| formula | space group | case | functional | result |
|---|---|---|---|---|
| LuBi2O4Br | P4/mmm | calculated at 300 K | r2SCAN | median speed (heat carriers along the worst direction) 1.2 km/s; median lifetime (heat carriers along the worst direction) 32 ps |
| MnPt3O8 | R-3m | at 300 K | r2SCAN+rVV10 | median speed (heat carriers along the best direction) 2.9 km/s; median lifetime (heat carriers along the best direction) 43 ps |
| SrBi2O6 | P6_3/mcm | calculated at 300 K | r2SCAN | median speed (heat carriers along the worst direction) 1.4 km/s; median lifetime (heat carriers along the worst direction) 16 ps |
| Mg2HgZn2Se5 | I-4m2 | at 300 K | r2SCAN+rVV10 | median speed (heat carriers along the best direction) 1.5 km/s; median lifetime (heat carriers along the best direction) 7.6 ps |
| B19 WIr | - | calculated at 300 K | r2SCAN | median speed (heat carriers along the best direction) 1.5 km/s; median lifetime (heat carriers along the best direction) 38 ps |
| Rb2Th2S5 | Cmce | at 600 K | r2SCAN+rVV10 | median speed (heat carriers along the best direction) 1.8 km/s; median lifetime (heat carriers along the best direction) 5.9 ps |
| K2SiAs2 | Ibam | calculated at 600 K | r2SCAN+rVV10 | median speed (heat carriers along the best direction) 2.3 km/s; median lifetime (heat carriers along the best direction) 2.5 ps |
| LaSc3S6 | P2_1/m | calculated at 300 K | r2SCAN | median speed (heat carriers along the best direction) 1.9 km/s; median lifetime (heat carriers along the best direction) 5.1 ps |
| FePdOTe | P4/nmm | at 300 K | r2SCAN | median speed (heat carriers along the best direction) 2.1 km/s; median lifetime (heat carriers along the best direction) 2.0 ps |
| Ca2NiMnO6 | P312 | at 300 K | r2SCAN+U | median speed (heat carriers along the best direction) 5.9 km/s; median lifetime (heat carriers along the best direction) 7.9 ps |
| Sr2YCu2AlO7 | Ima2 | calculated at 600 K | r2SCAN | median speed (heat carriers along the worst direction) 2.8 km/s; median lifetime (heat carriers along the worst direction) 5.5 ps |
| Mg2Ga2SeS4 | P-3m1 | calculated at 300 K | r2SCAN+rVV10 | median speed (heat carriers along the worst direction) 1.5 km/s; median lifetime (heat carriers along the worst direction) 53 ps |
| RbLu(SO4)2 | P2/c | calculated at 300 K | r2SCAN | median speed (heat carriers along the worst direction) 1.3 km/s; median lifetime (heat carriers along the worst direction) 5.9 ps |
| LiBeBO3 | P-1 | at 600 K | r2SCAN | median speed (heat carriers along the worst direction) 2.6 km/s; median lifetime (heat carriers along the worst direction) 4.7 ps |
| SrFeRuO6 | P312 | calculated at 300 K | r2SCAN+U | median speed (heat carriers along the worst direction) 1.7 km/s; median lifetime (heat carriers along the worst direction) 11 ps |
| KMgMnCl6 | C2/c | at 300 K | r2SCAN+U+rVV10 | median speed (heat carriers along the worst direction) 1.1 km/s; median lifetime (heat carriers along the worst direction) 3.1 ps |
| MgMnAsO6 | P-31c | calculated at 300 K | r2SCAN+U | median speed (heat carriers along the best direction) 3.3 km/s; median lifetime (heat carriers along the best direction) 5.4 ps |
| SbSiTe3 | R-3 | calculated at 600 K | r2SCAN+rVV10 | median speed (heat carriers along the worst direction) 0.94 km/s; median lifetime (heat carriers along the worst direction) 23 ps |
| Ba2TmInSe5 | Cmc2_1 | calculated at 300 K | r2SCAN+rVV10 | median speed (heat carriers along the best direction) 1.3 km/s; median lifetime (heat carriers along the best direction) 11 ps |
| calcium-ferrite-type CaCr2O4 | - | calculated at 600 K | r2SCAN+U | median speed (heat carriers along the worst direction) 3.2 km/s; median lifetime (heat carriers along the worst direction) 4.3 ps |
| BaIn2O4 | Pnma | at 600 K | r2SCAN | median speed (heat carriers along the best direction) 2.0 km/s; median lifetime (heat carriers along the best direction) 3.0 ps |
| NpOCl4 | I4/m | calculated at 300 K | r2SCAN+rVV10 | median speed (heat carriers along the worst direction) 1.2 km/s; median lifetime (heat carriers along the worst direction) 5.9 ps |
| Y3ONTe2 | Pnma | calculated at 600 K | r2SCAN | median speed (heat carriers along the best direction) 1.4 km/s; median lifetime (heat carriers along the best direction) 3.4 ps |
| BaBOF3 | P2_1/c | calculated at 300 K | r2SCAN | median speed (heat carriers along the best direction) 2.1 km/s; median lifetime (heat carriers along the best direction) 1.5 ps |
| SbSiSe3 | R-3 | calculated at 300 K | r2SCAN+rVV10 | median speed (heat carriers along the worst direction) 1.2 km/s; median lifetime (heat carriers along the worst direction) 34 ps |
| orthorhombic palladium disulfide | - | calculated at 300 K | r2SCAN+rVV10 | median speed (heat carriers along the best direction) 2.9 km/s; median lifetime (heat carriers along the best direction) 25 ps |
| niobium oxide trifluoride | Cmcm | calculated at 300 K | r2SCAN+rVV10 | median speed (heat carriers along the best direction) 3.5 km/s; median lifetime (heat carriers along the best direction) 1.3 ps |
| MnGaSe3 | Pnma | calculated at 300 K | r2SCAN | median speed (heat carriers along the best direction) 1.6 km/s; median lifetime (heat carriers along the best direction) 7.9 ps |
| HfZrSeS5 | Pm | calculated at 600 K | r2SCAN+rVV10 | median speed (heat carriers along the best direction) 2.4 km/s; median lifetime (heat carriers along the best direction) 11 ps |
| NaEr(SO4)2 | P2_1/m | calculated at 300 K | r2SCAN | median speed (heat carriers along the best direction) 1.8 km/s; median lifetime (heat carriers along the best direction) 5.3 ps |
| YWN3 | Ama2 | calculated at 300 K | r2SCAN | median speed (heat carriers along the best direction) 2.7 km/s; median lifetime (heat carriers along the best direction) 8.9 ps |
| LaGaOS2 | Pca2_1 | calculated at 300 K | r2SCAN | median speed (heat carriers along the best direction) 1.9 km/s; median lifetime (heat carriers along the best direction) 13 ps |